DFT (r2SCAN) run on Ta3V2W4 intermetallic in P-3m1, trigonal finished: formation enthalpy = 0.0 eV/atom
DFT (r2SCAN) run on potassium lithium hafnium oxide (KLiHfO3) in Cmcm, orthorhombic finished: formation enthalpy = -2.8 eV/atom
r²SCAN+U run on Zn2NiSbO6 in P21/m finished: formation enthalpy = -1.4 eV/atom
r²SCAN+rVV10 run on Cs3Cu3P2 in R-3m finished: formation enthalpy = -0.4 eV/atom
DFT (r2SCAN) run on Fe6IrGe in R-3m finished: formation enthalpy = -0.1 eV/atom
r²SCAN+rVV10 run on C14H13BrN2OS in P-1, triclinic finished: formation enthalpy = -0.1 eV/atom
DFT (r2SCAN) run on N1 Sb3 Zr5 in P63/mcm, hexagonal finished: formation enthalpy = -1.0 eV/atom
DFT (r2SCAN) run on Sc2Zn17 intermetallic in R-3m, rhombohedral finished: formation enthalpy = -0.2 eV/atom